First-principles data

With r2SCAN+rVV10, we obtain for La4S7Sc (Cm, monoclinic) a plasma frequency ω_p of 1.88 eV, a r.m.s. Fermi speed of 4.90 ×10⁵ m/s, a product of electrical resistivity ρ and carrier mean free path λ of 69.5 ×10⁻¹⁶ Ω m², a ħω_p,min of 0.78 eV, a maximum plasma energy ħω_p of 2.86 eV and a best-axis ρλ of 31.5 ×10⁻¹⁶ Ω m².

With DFT-r2SCAN, we obtain for Ge3Hf5N (P63/mcm, hexagonal) a plasma frequency ω_p of 2.71 eV, a r.m.s. Fermi speed of 3.89 ×10⁵ m/s, a product of electrical resistivity ρ and carrier mean free path λ of 27.3 ×10⁻¹⁶ Ω m², a ħω_p,min of 2.31 eV, a maximum plasma energy ħω_p of 3.39 eV and a best-axis ρλ of 19.3 ×10⁻¹⁶ Ω m².

Calculations on Co3Ti2 (I4/mmm, tetragonal) with DFT-r2SCAN yield a plasma frequency ω_p of 4.01 eV, a r.m.s. Fermi speed of 3.68 ×10⁵ m/s, a product of electrical resistivity ρ and carrier mean free path λ of 11.8 ×10⁻¹⁶ Ω m², a ħω_p,min of 3.47 eV, a maximum plasma energy ħω_p of 4.26 eV and a best-axis ρλ of 10.6 ×10⁻¹⁶ Ω m².

Calculations on LaY2HfN4 (P2/m) with DFT-r2SCAN yield a plasma frequency ω_p of 4.64 eV, a r.m.s. Fermi speed of 8.71 ×10⁵ m/s, a product of electrical resistivity ρ and carrier mean free path λ of 20.0 ×10⁻¹⁶ Ω m², a ħω_p,min of 4.43 eV, a maximum plasma energy ħω_p of 4.78 eV and a best-axis ρλ of 19.1 ×10⁻¹⁶ Ω m².